DFT-PBE predicts that the (10-10) surface plane of zeta′-GaAg2 (film 6.8 angstroms in thickness) has a surface formation energy of 0.74 J m⁻².